DFT results

Q: What does r2SCAN+rVV10 give for the (11-20) face of rhombohedral AlLa2Pt [R3m] (t_film = 11.3 Å)?
A: The surface energy γ is 1.28 J/m^2.

Q: What does HSEsol give for the (110) face of monoclinic Ag2AlMn2S6 [C2/m] (t_film = 9.7 Å) (remark: doubtful: it includes the strain energy of another functional's geometry)?
A: The surface energy γ is 0.51 J/m^2.